Simulation summary

Q: What does MACE-MPA-0 (machine-learned potential) give for tetragonal Ba-Mn-Sn compound BaMn2Sn2 (I4/mmm, tetragonal) (under +0.75% shear between [100] and [001])?
A: The lowest optical-branch frequency at the BZ center (negative for an imaginary mode) is 30.60 1/cm.

Task: estimate the DFT (r2SCAN) result for hexagonal palladium nickel arsenide (PdNiAs) (P-62m, hexagonal).
Answer: lowest optical-branch frequency at the BZ center (negative for an imaginary mode) 77.69 1/cm

Q: What does DFT (PBEsol) give for orthorhombic Ca-Pd-Ni-Zn compound Ca2PdNiZn (Imm2, orthorhombic) (under 5 GPa)?
A: The lowest optical-branch frequency at the BZ center (negative for an imaginary mode) is 106.8 1/cm.

Task: estimate the MACE-MPA-0 (machine-learned potential) result for orthorhombic LuTaN2O (Fmm2, orthorhombic).
Answer: lowest optical-branch frequency at the BZ center (negative for an imaginary mode) 47.38 1/cm

Q: What does HISS give for orthorhombic Ba-La compound Ba3La (Cmmm, orthorhombic) (at the lattice parameters of Ba3Sr)?
A: The lowest optical-branch frequency at the BZ center (negative for an imaginary mode) is 17.48 1/cm.

Q: What does CHGNet 0.3.0 (machine-learned potential) give for orthorhombic Pt-Ag-Ti-Cu compound Pt4AgTiCu4 (Pmmm, orthorhombic)?
A: The lowest optical-branch frequency at the BZ center (negative for an imaginary mode) is 24.19 1/cm.

Q: What does hybrid DFT (HSE06) give for orthorhombic tin lead germanide (SnPbGe4) (Imm2, orthorhombic) (under +4.5% shear between [010] and [100])?
A: The lowest optical-branch frequency at the BZ center (negative for an imaginary mode) is 35.19 1/cm.

Q: What does r2SCAN+D3(BJ) give for monoclinic InSb3STe5 (Pm, monoclinic)?
A: The lowest optical-branch frequency at the BZ center (negative for an imaginary mode) is 33.42 1/cm.

Task: estimate the DFT (PBEsol) result for tetragonal Ca-Li-Sn compound CaLiSn (I4/mmm, tetragonal).
Answer: lowest optical-branch frequency at the BZ center (negative for an imaginary mode) 59.89 1/cm

Q: What does hybrid DFT (HSE06) give for tetragonal manganese iron zinc nitride (MnFe2ZnN) (P4/mmm, tetragonal)?
A: The lowest optical-branch frequency at the BZ center (negative for an imaginary mode) is 146.7 1/cm.

Task: estimate the hybrid DFT (HSE06) result for tetragonal Mg-Cu-Ag compound Mg6CuAg (I4/mmm, tetragonal).
Answer: lowest optical-branch frequency at the BZ center (negative for an imaginary mode) 61.52 1/cm

Q: What does r2SCAN+D3(BJ)-ATM give for rhombohedral CsAcTeSe (R3m, rhombohedral)?
A: The lowest optical-branch frequency at the BZ center (negative for an imaginary mode) is 47.93 1/cm, the average high-frequency dielectric constant is 4.820, the orientationally averaged refractive index in the long-wavelength limit is 2.195 and the birefringence Δn (ne − no) is -0.176.

Task: estimate the PET-OMat-S (machine-learned potential) result for monoclinic barium vanadium oxide (Ba2V3O9) (P21, monoclinic) (+2.25% [001] uniaxial strain).
Answer: lowest optical-branch frequency at the BZ center (negative for an imaginary mode) 52.07 1/cm

Q: What does DFT (PBEsol) give for orthorhombic ordered Ge0.5Si2.5C (Amm2, orthorhombic) (at the lattice parameters of SnSi5C2)?
A: The lowest optical-branch frequency at the BZ center (negative for an imaginary mode) is 81.30 1/cm.

Q: What does DFT (PBEsol) give for AlB2-type CaSi2 (under 5 GPa)?
A: The lowest optical-branch frequency at the BZ center (negative for an imaginary mode) is 71.28 1/cm.

Task: estimate the hybrid DFT (HSE06) result for cubic magnesium nickel sulfide (MgNi3S4) (P-43m, cubic).
Answer: lowest optical-branch frequency at the BZ center (negative for an imaginary mode) 79.76 1/cm

Task: estimate the DFT (r2SCAN) result for hexagonal potassium titanium hydride (K2TiH6) (P-62m, hexagonal).
Answer: lowest optical-branch frequency at the BZ center (negative for an imaginary mode) 89.43 1/cm, average high-frequency dielectric constant 4.007, orientationally averaged refractive index in the long-wavelength limit 2.002 and birefringence Δn (ne − no) 0.360

Task: estimate the GFN1-xTB (tight binding) result for zinc-blende SiGe (F-43m) (+1.5% uniaxial strain along [110]).
Answer: lowest optical-branch frequency at the BZ center (negative for an imaginary mode) 323.8 1/cm

Q: What does PET-OMat-S (machine-learned potential) give for trigonal Ag-Cu-Al compound Ag2CuAl3 (P-3m1, trigonal)?
A: The lowest optical-branch frequency at the BZ center (negative for an imaginary mode) is 48.43 1/cm.

Q: What does PET-OMat-S (machine-learned potential) give for tetragonal niobium nickel germanide (NbNiGe) (P4/nmm, tetragonal)?
A: The lowest optical-branch frequency at the BZ center (negative for an imaginary mode) is 106.0 1/cm.

Q: What does DFT (LDA) give for orthorhombic LuScS2BrCl (Pmm2, orthorhombic)?
A: The lowest optical-branch frequency at the BZ center (negative for an imaginary mode) is 53.99 1/cm.

Q: What does DFT (PBEsol) give for monoclinic ordered Hf0.5Zr0.5GeO4 (Cm, monoclinic) (under 5 GPa)?
A: The lowest optical-branch frequency at the BZ center (negative for an imaginary mode) is 86.49 1/cm, the average high-frequency dielectric constant is 4.219 and the orientationally averaged refractive index in the long-wavelength limit is 2.054.

Task: estimate the DFT (PBEsol) result for NaCl-type CdSe (biaxially strained by -2.4% in the (110) plane).
Answer: lowest optical-branch frequency at the BZ center (negative for an imaginary mode) 93.95 1/cm

Task: estimate the r2SCAN+D3(BJ) result for As5P3 (P3m1) (+2% uniaxial strain along [11-20]).
Answer: lowest optical-branch frequency at the BZ center (negative for an imaginary mode) 82.61 1/cm

Q: What does MACE-MPA-0 (machine-learned potential) give for hexagonal Mg-Ti compound MgTi5 (P-6m2, hexagonal) (under 10 GPa)?
A: The lowest optical-branch frequency at the BZ center (negative for an imaginary mode) is 59.37 1/cm.

Q: What does DFT (r2SCAN) give for trigonal ordered GaP0.5As0.25Sb0.25 (P3m1, trigonal) (at the lattice parameters of Al4P2AsSb)?
A: The lowest optical-branch frequency at the BZ center (negative for an imaginary mode) is 45.58 1/cm.

Q: What does DFT (r2SCAN) give for TiAu4 (I4/m) (-0.75% uniaxial strain along [100])?
A: The lowest optical-branch frequency at the BZ center (negative for an imaginary mode) is 66.20 1/cm.

Task: estimate the rigid-ion Morse (force field) result for orthorhombic ordered Sn0.5Ge0.5O2 (Pmmm, orthorhombic) (+1.5% [100] uniaxial strain).
Answer: lowest optical-branch frequency at the BZ center (negative for an imaginary mode) 92.69 1/cm

Q: What does PET-OMat-S (machine-learned potential) give for cubic In-Nb-Cu compound InNbCu4 (F-43m, cubic)?
A: The lowest optical-branch frequency at the BZ center (negative for an imaginary mode) is 87.79 1/cm.

Q: What does PET-MAD-S 1.6 (machine-learned potential) give for rhombohedral ordered Sn0.5Ge2.5Nb2 (R3m, rhombohedral)?
A: The lowest optical-branch frequency at the BZ center (negative for an imaginary mode) is -29.54 1/cm.

Q: What does PET-OMAD-S (machine-learned potential) give for tetragonal BaAg2SiSe4 (I-42m, tetragonal)?
A: The lowest optical-branch frequency at the BZ center (negative for an imaginary mode) is -47.91 1/cm.

Q: What does optB88-vdW give for CdI2-type SiS2 (P-3m1)?
A: The lowest optical-branch frequency at the BZ center (negative for an imaginary mode) is 230.0 1/cm.